Simulation summary

Formula, System, Functional, Remark, Core-level In 3d binding-energy shift (relative to its element's mean in the defect-free film) [eV]
reduced-density amorphous InGaZnO4 (ρ = 4.75 g cm⁻³), "In atom (with a share of the trapped electrons; neighbours O at 2.27, 2.27, 2.29 and 2.40 Å; nearest metal Zn at 2.68 Å; 1.6 Å from the defect) at an O vacancy (charge 0; the missing O was bonded to 1 In and 3 Zn; nearest metals Zn at 1.6 Å, In at 1.6 Å, Zn at 2.3 Å, Zn at 3.0 Å and Zn at 3.1 Å)", HSE06 ΔSCF on r²SCAN geometries, not checked against measurements; a learned potential made the glass; includes a lasting rearrangement of the glass, -0.24